First-principles data

crystal	space group	system	method	remark	net spin on the atom (in its Voronoi cell) [electrons]
m-hafnium oxide	-	vacancy–Ba defect pair (Va_O–Ba_Hf), charge -3, spin 1/2, on the O site with 3 Hf at a mean 2.08 Å, about C1 symmetry, nucleus: Hf with 6 O at 2.15 to 2.41 Å, with the most spin	DD-PBE0 on HSE06 geometries	-	0.392
monoclinic zirconia	-	vacancy–Sr defect pair (Va_O–Sr_Zr), charge -1, spin 1/2, on the O site with 3 Zr at a mean 2.09 Å, about C1 symmetry, nucleus: Zr with 6 O at 2.00 to 2.28 Å, 3.59 Å from the atom with the most spin	PBEsol on HSE06 geometries	-	0.228
silicon	-	O–Te defect pair (Oᵢ–Te_Si), charge +1, spin 1/2, about Cs symmetry, nucleus: Si with 4 Si at 2.35 to 2.36 Å, 5.78 Å from the atom with the most spin, mean of 2 alike	PBEsol on HSE06 geometries	probably depends on the cell's size	0.006
4H-SiC	P63mc	F on C's site next to vanadium (V, which isn't a vacancy) on Si's site, 4H polytype, charge +3, spin 1/2, on the quasi-cubic site of C and the quasi-cubic site of Si, about C1 symmetry, nucleus: V with 4 C at 1.89 to 2.18 Å and 3 Si at 2.56 to 2.62 Å, part of the defect and with the most spin	PBEsol on HSE06 geometries	-	0.823